DFT results

According to LAK on r2SCAN geometries, an O atom (neighbours Zn at 1.97 Å (which has 4 O), In at 2.16 Å (5 O), In at 2.21 Å (4 O), In at 2.29 Å (6 O); 2.87 Å from the defect) at an O vacancy (charge +1; the missing O was bonded to 3 In and 2 Zn; nearest metals In at 2.4 Å, Zn at 2.4 Å, In at 2.5 Å, Zn at 2.5 Å and In at 2.6 Å) in a-InGaZnO (In:Ga:Zn = 4:1:1) (remark: a learned potential made the glass; it may ionize in a larger cell; this form is never the stable one in HSE06) has a net s spin on the atom (in its PAW sphere) of 0.008 electrons and a net p spin on the atom (in its PAW sphere) of 0.059 electrons.

According to LAK on r2SCAN geometries, an In atom (neighbours O at 2.01, 2.07, 2.08 and 2.09 Å; nearest metal Zn at 3.07 Å; 2.09 Å from the defect) at an O vacancy (charge +1; the missing O was bonded to 2 In and 1 Zn; nearest metals In at 2.0 Å, In at 2.1 Å, Zn at 2.3 Å, Zn at 2.9 Å and Ga at 3.6 Å) in a-InGaZnO (In:Ga:Zn = 2:1:2) (remark: a learned potential made the glass; it may ionize in a larger cell; this form is never the stable one in HSE06) has a net s spin on the atom (in its PAW sphere) of 0.022 electrons, a net p spin on the atom (in its PAW sphere) of 0.019 electrons and a net d spin on the atom (in its PAW sphere) of 0.008 electrons.

According to r2SCAN meta-GGA, an In atom (neighbours O at 2.11, 2.13, 2.16, 2.17, 2.30 and 2.35 Å; nearest metal Zn at 3.06 Å; 4.73 Å from the defect) at an O vacancy holding one H (charge 0; as H on metal; the missing O was bonded to 2 In and 1 Ga; nearest metals Ga at 1.7 Å, In at 2.3 Å, In at 3.3 Å, Ga at 3.5 Å and Zn at 3.7 Å) in amorphous InGaZnO4 cooled from the melt at 270 K/ps (remark: a learned potential made the glass; this form is never the stable one in HSE06) has a net s spin on the atom (in its PAW sphere) of 0.002 electrons, a net p spin on the atom (in its PAW sphere) of 0.001 electrons and a net d spin on the atom (in its PAW sphere) of 0.001 electrons.

According to LAK on r2SCAN geometries, an In atom (neighbours O at 2.14, 2.24, 2.25, 2.28, 2.28 and 2.30 Å; nearest metal In at 3.33 Å; 5.19 Å from the defect) at an O vacancy holding one H (charge 0; as H on metal; the missing O was bonded to 2 Ga and 1 Zn; nearest metals Ga at 1.8 Å, Ga at 1.9 Å, Zn at 2.6 Å, Ga at 3.5 Å and Zn at 3.6 Å) in a-InGaZnO (In:Ga:Zn = 1:3:2) (remark: a learned potential made the glass; this form is never the stable one in HSE06) has a net s spin on the atom (in its PAW sphere) of 0.002 electrons, a net p spin on the atom (in its PAW sphere) of 0.000 electrons and a net d spin on the atom (in its PAW sphere) of 0.000 electrons.

According to r2SCAN meta-GGA, a Zn atom (neighbours O at 1.93, 1.98, 2.01 and 2.33 Å; nearest metal Zn at 2.73 Å; 3.74 Å from the defect) at an O vacancy (charge +1; the missing O was bonded to 2 Ga and 1 Zn; nearest metals Ga at 1.7 Å, Zn at 2.6 Å, Zn at 3.1 Å, Ga at 3.2 Å and Zn at 3.5 Å) in amorphous In-Ga-Zn oxide (In:Ga:Zn = 1:3:6) (remark: a learned potential made the glass; this form is never the stable one in HSE06) has a net s spin on the atom (in its PAW sphere) of 0.003 electrons, a net p spin on the atom (in its PAW sphere) of 0.000 electrons and a net d spin on the atom (in its PAW sphere) of 0.000 electrons.

At the HSE06 on r2SCAN geometries level, an In atom (neighbours O at 2.09, 2.10, 2.18, 2.26 and 2.28 Å; nearest metal Ga at 2.92 Å; 2.17 Å from the defect) at an O vacancy (charge +1; the missing O was bonded to 1 In and 2 Ga; nearest metals Ga at 1.9 Å, In at 2.2 Å, Ga at 2.4 Å, Ga at 3.4 Å and Ga at 3.7 Å) in amorphous ternary oxide containing indium and gallium in a mole ratio of 1 to 5 (remark: a learned potential made the glass; this form is never the stable one in HSE06) shows a net s spin on the atom (in its PAW sphere) of 0.029 electrons, a net p spin on the atom (in its PAW sphere) of 0.022 electrons and a net d spin on the atom (in its PAW sphere) of 0.007 electrons.

According to r2SCAN meta-GGA, an O atom (neighbours Ga at 1.88 Å (which has 4 O), Ga at 1.91 Å (3 O), Ga at 1.94 Å (5 O); 2.55 Å from the defect) at an O vacancy (charge +1; the missing O was bonded to 2 Ga and 1 Zn; nearest metals Ga at 1.5 Å, Zn at 2.3 Å, Ga at 2.4 Å, Ga at 3.0 Å and Ga at 3.1 Å) in amorphous ternary oxide containing gallium and zinc in a mole ratio of 2 to 1 (remark: a learned potential made the glass; this form is never the stable one in HSE06) has a net s spin on the atom (in its PAW sphere) of 0.010 electrons and a net p spin on the atom (in its PAW sphere) of 0.061 electrons.

According to r2SCAN meta-GGA, an In atom (neighbours O at 2.12, 2.12, 2.16, 2.17 and 2.19 Å; nearest metal Zn at 2.99 Å; 4.8 Å from the defect) at an O vacancy (charge +1; the missing O was bonded to 3 In and 1 Zn; nearest metals Zn at 1.8 Å, In at 2.1 Å, In at 2.1 Å, In at 2.9 Å and In at 3.1 Å) in amorphous ternary oxide containing indium and zinc in a mole ratio of 1 to 1 (remark: a learned potential made the glass; it may ionize in a larger cell; this form is never the stable one in HSE06) has a net s spin on the atom (in its PAW sphere) of 0.003 electrons, a net p spin on the atom (in its PAW sphere) of 0.001 electrons and a net d spin on the atom (in its PAW sphere) of 0.000 electrons.

At the r2SCAN meta-GGA level, an O atom (neighbours Ga at 1.84 Å (which has 4 O), Ga at 1.89 Å (3 O), Zn at 2.14 Å (4 O), Zn at 2.24 Å (5 O); 5.15 Å from the defect) at an O vacancy holding one H (charge 0; as H on metal; the missing O was bonded to 1 In and 3 Ga; nearest metals Ga at 1.8 Å, Ga at 2.0 Å, Ga at 2.4 Å, In at 2.5 Å and Ga at 3.3 Å) in amorphous In-Ga-Zn oxide (In:Ga:Zn = 1:4:1) (remark: a learned potential made the glass; this form is never the stable one in HSE06) shows a net s spin on the atom (in its PAW sphere) of 0.004 electrons and a net p spin on the atom (in its PAW sphere) of 0.051 electrons.

At the LAK on r2SCAN geometries level, an H atom (neighbours Ga at 1.77 Å (which has 4 O), Ga at 1.94 Å (4 O); nearest O at 1.54 and 2.28 Å) at interstitial H (charge 0; as H on metal; nearest metals Ga at 1.8 Å, Ga at 1.9 Å, Ga at 2.4 Å, Ga at 2.9 Å and Ga at 3.0 Å) in Ga2O3 in the amorphous phase (remark: a learned potential made the glass; the structure isn't a minimum in HSE06; this form is never the stable one in HSE06) shows a net s spin on the atom (in its PAW sphere) of 0.217 electrons.

According to HSE06 on r2SCAN geometries, an O atom (neighbours Zn at 1.94 Å (which has 4 O), Zn at 1.95 Å (4 O), In at 2.19 Å (6 O), In at 2.23 Å (6 O); 4.45 Å from the defect) at interstitial H (charge 0; as H on metal; nearest metals Zn at 1.7 Å, In at 1.8 Å, Zn at 2.7 Å, Ga at 3.3 Å and In at 3.4 Å) in a-InGaZnO (In:Ga:Zn = 1:1:2) (remark: a learned potential made the glass; the structure isn't a minimum in HSE06; this form is never the stable one in HSE06) has a net s spin on the atom (in its PAW sphere) of 0.002 electrons and a net p spin on the atom (in its PAW sphere) of 0.098 electrons.

At the HSE06 on r2SCAN geometries level, an In atom (neighbours O at 2.10, 2.14, 2.16, 2.20 and 2.21 Å; nearest metal Zn at 2.92 Å; 6.45 Å from the defect) at an O vacancy holding two H (charge +1; as two H on metals; the missing O was bonded to 2 In and 2 Zn; nearest metals Zn at 2.1 Å, In at 2.3 Å, In at 2.5 Å, In at 3.0 Å and Zn at 3.3 Å) in amorphous ternary oxide containing indium and zinc in a mole ratio of 2 to 1 (remark: a learned potential made the glass; the structure isn't a minimum in HSE06; this form is never the stable one in HSE06) shows a net s spin on the atom (in its PAW sphere) of -0.001 electrons, a net p spin on the atom (in its PAW sphere) of 0.000 electrons and a net d spin on the atom (in its PAW sphere) of 0.000 electrons.

At the LAK on r2SCAN geometries level, an In atom (neighbours O at 2.10, 2.11, 2.11, 2.12 and 2.20 Å; nearest metal Zn at 3.00 Å; 5.31 Å from the defect) at an O vacancy holding one H (charge 0; as H on metal; the missing O was bonded to 3 Zn; nearest metals Zn at 1.6 Å, Zn at 1.7 Å, Zn at 2.8 Å, Zn at 3.1 Å and In at 3.2 Å) in amorphous ternary oxide containing indium and zinc in a mole ratio of 1 to 2 (remark: a learned potential made the glass; this form is never the stable one in HSE06) shows a net s spin on the atom (in its PAW sphere) of 0.001 electrons, a net p spin on the atom (in its PAW sphere) of 0.000 electrons and a net d spin on the atom (in its PAW sphere) of 0.000 electrons.

At the r2SCAN meta-GGA level, an In atom (neighbours O at 2.05, 2.09, 2.13, 2.31 and 2.45 Å; nearest metal Zn at 2.96 Å; 5.03 Å from the defect) at an O vacancy (charge +1; the missing O was bonded to 2 In and 2 Zn; nearest metals In at 1.8 Å, Zn at 2.3 Å, In at 2.6 Å, Zn at 3.2 Å and Zn at 3.3 Å) in amorphous ternary oxide containing indium and zinc in a mole ratio of 1 to 3 (remark: a learned potential made the glass; it may ionize in a larger cell; this form is never the stable one in HSE06) shows a net s spin on the atom (in its PAW sphere) of 0.002 electrons, a net p spin on the atom (in its PAW sphere) of 0.000 electrons and a net d spin on the atom (in its PAW sphere) of 0.001 electrons.

According to r2SCAN meta-GGA, an O atom (neighbours Ga at 1.79 Å (which has 3 O), Zn at 2.01 Å (4 O), In at 2.16 Å (6 O); 3.21 Å from the defect) at an O vacancy (charge +1; the missing O was bonded to 2 In, 1 Ga and 1 Zn; nearest metals Ga at 2.1 Å, In at 2.2 Å, In at 2.5 Å, Zn at 2.5 Å and In at 3.5 Å) in amorphous In-Ga-Zn oxide (In:Ga:Zn = 5:1:3) (remark: a learned potential made the glass; the structure isn't a minimum in HSE06; it may ionize in a larger cell; this form is never the stable one in HSE06) has a net s spin on the atom (in its PAW sphere) of 0.003 electrons and a net p spin on the atom (in its PAW sphere) of 0.036 electrons.

According to LAK on r2SCAN geometries, an In atom (neighbours O at 2.11, 2.15, 2.15 and 2.24 Å; nearest metal Ga at 3.08 Å; 2.11 Å from the defect) with the most spin in its sphere at an O vacancy (charge +1; the missing O was bonded to 1 In and 3 Ga; nearest metals Ga at 2.1 Å, In at 2.1 Å, Ga at 2.2 Å, Ga at 2.4 Å and Ga at 3.2 Å) in amorphous In-Ga oxide (In:Ga = 1:2) (remark: a learned potential made the glass; it may ionize in a larger cell; this form is never the stable one in HSE06) has a net s spin on the atom (in its PAW sphere) of 0.143 electrons, a net p spin on the atom (in its PAW sphere) of 0.073 electrons and a net d spin on the atom (in its PAW sphere) of 0.005 electrons.

At the HSE06 on r2SCAN geometries level, an In atom (neighbours O at 2.10, 2.13, 2.13, 2.20, 2.26 and 2.34 Å; nearest metal Zn at 3.07 Å; 4.94 Å from the defect) at an O vacancy (charge +1; the missing O was bonded to 1 In and 2 Zn; nearest metals Zn at 1.8 Å, In at 1.8 Å, Zn at 1.9 Å, Ga at 3.5 Å and Ga at 3.7 Å) in amorphous In-Ga-Zn oxide (In:Ga:Zn = 1:2:1) (remark: a learned potential made the glass; this form is never the stable one in HSE06) shows a net s spin on the atom (in its PAW sphere) of 0.002 electrons, a net p spin on the atom (in its PAW sphere) of 0.001 electrons and a net d spin on the atom (in its PAW sphere) of 0.000 electrons.

According to HSE06 on r2SCAN geometries, an In atom (neighbours O at 2.16, 2.16, 2.20, 2.22, 2.23 and 2.31 Å; nearest metal Zn at 3.05 Å; 5.56 Å from the defect) at an O vacancy (charge +1; the missing O was bonded to 4 Zn; nearest metals Zn at 2.0 Å, Zn at 2.1 Å, Zn at 2.2 Å, Zn at 3.2 Å and Zn at 3.3 Å) in a-InGaZnO (In:Ga:Zn = 1:1:4) (remark: a learned potential made the glass; this form is never the stable one in HSE06) has a net s spin on the atom (in its PAW sphere) of 0.003 electrons, a net p spin on the atom (in its PAW sphere) of 0.001 electrons and a net d spin on the atom (in its PAW sphere) of 0.001 electrons.

According to r2SCAN meta-GGA, a Ga atom (neighbours O at 1.84, 1.85 and 1.87 Å; nearest metal Zn at 2.58 Å; 1.48 Å from the defect) with the most spin in its sphere at an O vacancy (charge +1; the missing O was bonded to 2 Ga and 1 Zn; nearest metals Ga at 1.5 Å, Ga at 2.0 Å, Zn at 2.1 Å, Ga at 3.3 Å and Ga at 3.4 Å) in amorphous ternary oxide containing gallium and zinc in a mole ratio of 1 to 1 (remark: a learned potential made the glass; this form is never the stable one in HSE06) has a net s spin on the atom (in its PAW sphere) of 0.073 electrons, a net p spin on the atom (in its PAW sphere) of 0.111 electrons and a net d spin on the atom (in its PAW sphere) of 0.015 electrons.

At the HSE06 on r2SCAN geometries level, an In atom (neighbours O at 2.09, 2.19, 2.26 and 2.30 Å; nearest metal Zn at 2.90 Å; 1.79 Å from the defect) with the most spin in its sphere at an O vacancy holding one H (charge 0; as H on metal; the missing O was bonded to 2 In and 2 Zn; nearest metals In at 1.8 Å, In at 2.0 Å, In at 2.5 Å, Zn at 2.5 Å and Zn at 2.8 Å) in a-InGaZnO (In:Ga:Zn = 5:1:6) (remark: a learned potential made the glass; it may ionize in a larger cell; this form is never the stable one in HSE06) shows a net s spin on the atom (in its PAW sphere) of 0.101 electrons, a net p spin on the atom (in its PAW sphere) of 0.056 electrons and a net d spin on the atom (in its PAW sphere) of 0.011 electrons.

At the LAK on r2SCAN geometries level, an In atom (neighbours O at 2.02, 2.06, 2.08, 2.12 and 2.65 Å; nearest metal Zn at 2.88 Å; 4.08 Å from the defect) at an O vacancy (charge +1; the missing O was bonded to 3 In and 1 Zn; nearest metals Zn at 1.9 Å, In at 2.1 Å, In at 2.6 Å, In at 2.6 Å and In at 3.2 Å) in a-InGaZnO (In:Ga:Zn = 2:1:3) (remark: a learned potential made the glass; it may ionize in a larger cell; this form is never the stable one in HSE06) shows a net s spin on the atom (in its PAW sphere) of 0.001 electrons, a net p spin on the atom (in its PAW sphere) of 0.000 electrons and a net d spin on the atom (in its PAW sphere) of 0.000 electrons.

At the r2SCAN meta-GGA level, an In atom (neighbours O at 2.17, 2.18, 2.20, 2.24 and 2.26 Å; nearest metal In at 3.17 Å; 1.98 Å from the defect) at an O vacancy (charge +1; the missing O was bonded to 3 In; nearest metals In at 1.9 Å, In at 2.0 Å, In at 2.9 Å, In at 3.6 Å and In at 3.7 Å) in In2O3 in the amorphous phase (remark: a learned potential made the glass; it may ionize in a larger cell; this form is never the stable one in HSE06) shows a net s spin on the atom (in its PAW sphere) of 0.046 electrons, a net p spin on the atom (in its PAW sphere) of 0.032 electrons and a net d spin on the atom (in its PAW sphere) of 0.006 electrons.

At the r2SCAN meta-GGA level, an In atom (neighbours O at 2.08, 2.08, 2.14, 2.18 and 2.30 Å; H at 2.44 Å; nearest metal In at 3.05 Å; 2.44 Å from the defect) at interstitial H (charge 0; as H on metal; nearest metals Zn at 1.9 Å, In at 2.1 Å, In at 2.4 Å, Zn at 2.8 Å and In at 3.3 Å) in a-InGaZnO (In:Ga:Zn = 3:1:2) (remark: a learned potential made the glass; the structure isn't a minimum in HSE06; this form is never the stable one in HSE06) shows a net s spin on the atom (in its PAW sphere) of -0.003 electrons, a net p spin on the atom (in its PAW sphere) of -0.002 electrons and a net d spin on the atom (in its PAW sphere) of 0.005 electrons.

According to LAK on r2SCAN geometries, an In atom (neighbours O at 2.09, 2.11, 2.16, 2.17 and 2.58 Å; nearest metal In at 2.90 Å; 3.7 Å from the defect) at an O vacancy holding one H (charge 0; as H on metal; the missing O was bonded to 2 In and 2 Ga; nearest metals Ga at 2.0 Å, In at 2.3 Å, Ga at 2.4 Å, In at 2.4 Å and Ga at 3.4 Å) in amorphous ternary oxide containing indium and gallium in a mole ratio of 3 to 1 (remark: a learned potential made the glass; it may ionize in a larger cell; this form is never the stable one in HSE06) has a net s spin on the atom (in its PAW sphere) of 0.045 electrons, a net p spin on the atom (in its PAW sphere) of 0.047 electrons and a net d spin on the atom (in its PAW sphere) of 0.013 electrons.